Calculated properties

amorphous InGaZnO4 of low density (5.53 g/cm³), In atom (bonded to 6 O at 2.05 to 2.35 Å), defect-free, quenched sample 5
functional: HSE06 on r2SCAN geometries
remark: such values missed their lab check, which had only other elements; a learned potential made the glass
quadrupole coupling C_Q of ¹¹⁵In: -157 MHz